First-principles data

compound, method, remark, shortest bond from adsorbate Al to surface Pt [Å], shortest bond from adsorbate C to surface Pt [Å], Al-C bond length within the adsorbate [Å], Al-F bond length within the adsorbate [Å]
Al(CH3)2F adsorbed on Pt(111), rev-vdW-DF2, a bond is so stretched that an adsorbate may be little more than its pieces, 2.36, 2.12, 2.55, 1.66